DFT results

Within r2SCAN, Rh₂WTi₃ [P4/mmm] is found to have a shear modulus of 69.9 GPa, a Young's modulus of 188 GPa, a Poisson ratio of 0.35, a density of 9.77 g/cm³, a hydrostatic bulk modulus of 204 GPa and a universal anisotropy index of 0.41.

Rh₇Ni₂Sr₃ [R3̄m] was studied in r2SCAN, where its shear modulus equals 48.5 GPa, its Young's modulus equals 129 GPa, its Poisson ratio equals 0.33, its density equals 8.65 g/cm³, its hydrostatic bulk modulus equals 127 GPa and its universal anisotropy index equals 0.20.

CaMgAuAl [Cmc21] was studied in r2SCAN, where its shear modulus equals 30.6 GPa, its Young's modulus equals 77.9 GPa, its Poisson ratio equals 0.27, its density equals 5.48 g/cm³, its hydrostatic bulk modulus equals 56.4 GPa and its universal anisotropy index equals 0.67.

BaSrGa2Si2 [P63/mmc] was studied in r2SCAN, where its shear modulus equals 44.9 GPa, its Young's modulus equals 106 GPa, its Poisson ratio equals 0.19, its density equals 4.61 g/cm³, its hydrostatic bulk modulus equals 55.0 GPa and its universal anisotropy index equals 0.15.

L10 AuAg [P4/mmm] was studied in r2SCAN, where its shear modulus equals 29.0 GPa, its Young's modulus equals 81.0 GPa, its Poisson ratio equals 0.39, its density equals 14.6 g/cm³, its hydrostatic bulk modulus equals 128 GPa and its universal anisotropy index equals 0.89.

Bi₂AgPd₈ [Immm] was studied in r2SCAN, where its shear modulus equals 35.7 GPa, its Young's modulus equals 98.7 GPa, its Poisson ratio equals 0.38, its density equals 11.9 g/cm³, its hydrostatic bulk modulus equals 138 GPa and its universal anisotropy index equals 0.99.

Sn₂CaBa₂Sb₄ [C2/m] was studied in r2SCAN+rVV10, where its shear modulus equals 12.3 GPa, its Young's modulus equals 32.4 GPa, its Poisson ratio equals 0.32, its density equals 5.67 g/cm³, its hydrostatic bulk modulus equals 28.0 GPa and its universal anisotropy index equals 1.4.

Within r2SCAN, RhNi₂Mg₂Sc₅ [P4/mbm] is found to have a shear modulus of 31.7 GPa, a Young's modulus of 84.5 GPa, a Poisson ratio of 0.33, a density of 4.25 g/cm³, a hydrostatic bulk modulus of 84.8 GPa and a universal anisotropy index of 0.21.